Calculated properties

compound; system; functional; remark; shortest pseudocubic lattice parameter [Å]; intermediate pseudo-cubic cell parameter [Å]; long-axis lattice parameter of the pseudocubic cell [Å]
monoclinic P21/c ZrO₂ co-doped with Sc (3.12%) and Nb (3.12%) on the cation sublattice; stress-free, one quasi-random Zr30ScNbO64 cell; r2SCAN+rVV10; not checked against measurements; 5.120; 5.224; 5.283
monoclinic (P21/c) ZrO2 with Si on 6.25% of the cation sites and uncompensated vacancies on 1.56% of the O sites; stress-free, one quasi-random Zr30Si2O63 cell; r2SCAN; not checked against measurements; 5.148; 5.181; 5.373
non-polar orthorhombic HfO₂ (space group Pbcn) doped with 3.12 cat.% Cd and charge-balanced by oxygen vacancies on 1.56% of oxygen sites; stress-free, one quasi-random Hf31CdO63 cell; r2SCAN; not checked against measurements; 4.911; 5.233; 5.738
monoclinic (P21/c) Hf0.5Zr0.5O2 with Y on 6.25% of the cation sites and compensating vacancies on 1.56% of the O sites; clamped to the polar phase's (001) plane at -3% biaxial strain, in its own lowest orientation, one quasi-random Hf15Zr15Y2O63 cell; PBEsol; not checked against measurements; 4.898; 5.096; 5.436